Task: estimate the r²SCAN result for monoclinic Gd2MoO6.
Answer: total magnetic moment per atom 0.00 μ_B/atom

Q: What does r²SCAN+U give for Na3TiCl6 in P21/c?
A: The total magnetic moment per atom is 0.10 μ_B/atom.